r²SCAN predicts that argon trapped by the nitrogen vacancy in hafnium nitride (HfN) (Fm-3m, cubic) (6 Hf and 12 N around the argon atom) has a ħω_min of the three Ar normal modes (frozen host) of 29 meV, a ħω_2 of Ar in the frozen host (ω1 ≤ ω2 ≤ ω3) of 29 meV and a ħω_max of the three Ar modes (fixed host) of 29 meV.
r²SCAN predicts that argon trapped by the carbon vacancy in tungsten carbide (WC) (P-6m2, hexagonal) (6 W and 8 C around the argon atom) has a ħω_min of the three Ar normal modes (frozen host) of 44 meV, a ħω_2 of Ar in the frozen host (ω1 ≤ ω2 ≤ ω3) of 44 meV and a ħω_max of the three Ar modes (fixed host) of 49 meV.